Simulation summary

K2Mg(CO3)2·4H2O (space group P2_1/c) / r²SCAN+rVV10 / 11 component of the elastic stiffness tensor in Voigt notation 36.9 GPa / 12 component of the elastic stiffness tensor in Voigt notation 28.4 GPa / 13 component of the elastic stiffness tensor in Voigt notation 27.8 GPa / 22 component of the elastic stiffness tensor in Voigt notation 58.4 GPa / 23 component of the elastic stiffness tensor in Voigt notation 33.0 GPa / 33 component of the elastic stiffness tensor in Voigt notation 55.6 GPa
ScMn3Rh4 (space group Im-3m) / r2SCAN / on-site magnetic moment m_Sc -0.18 Bohr magnetons / on-site magnetic moment m_Mn 3.82 Bohr magnetons / on-site magnetic moment m_Rh 0.47 Bohr magnetons
PbSnI4 (space group C2/m) / r²SCAN shifted to the HSE06 gap with spin–orbit coupling / theoretical onset–gap separation (E_onset − E_gap) 0.10 eV / threshold energy for direct absorption of 10 per micrometer 2.65 eV / 589 nm absorption coefficient due to k-conserving transitions 1.1 per μm / ideal PCE at 0.5 μm absorber thickness (direct transitions only) 19.6 %
Mg3ZnGa4 (space group C2/m) / r2SCAN / real relative permittivity (n² − k²) at 633 nm -19 / imaginary part of the dielectric function at 633 nm 34